Computed values

Q: What does HSE give for cubic Rb3TaS4 [I-43m]?
A: The calculated E_gap is 3.56 eV.